Simulation summary

| compound | space group | functional | remark | energy of mixing from GeAs2Te4 and SnAs2Te4 in the R-3m structure [meV/atom] |
|---|---|---|---|---|
| ordered Sn0.5Ge0.5As2Te4 | #12 | LDA | doubtful: it includes the strain energy of another functional's geometry | 4.026 |